Calculated properties

DFT (PBE) predicts that ZrGeSi4N8 (Pm, No. 6) (+3% uniaxial strain parallel to [001]) has an energy relative to the unstrained cell of 6.159 meV/atom and a uniaxial stress, positive in tension of 5.683 GPa.
r2SCAN meta-GGA predicts that CdGa2PbO6 (R-3, No. 148) (at p = 3 GPa) has a volume of 13.0 Å³ per atom.